Calculated properties

ωB97X-D3(BJ) predicts that the gas-phase formation of VO(SiCl$_3$)Cl$_2$ and HCl from VOCl$_3$ and SiHCl$_3$ by silylation (remark: a species has a lower, rearranged form) has an interatomic distance R(V-Si) of the newly created bond in the first product of 2.43 Å, a Mayer bond order of the first product's new vanadium–silicon bond of 0.88 and a Hirshfeld partial charge on the V atom of the first product of 0.37 e.